Simulation summary

1. CHCCCHCO adsorbed on Ir(100): rev-vdW-DF2 d_min(C–Ir), adsorbate C to surface Ir 2.06 angstrom, d_C–H of the adsorbed species 1.10 angstrom, r_max(C–C), adsorbate-internal bonds 1.48 angstrom, d_C–O of the adsorbed species 1.22 angstrom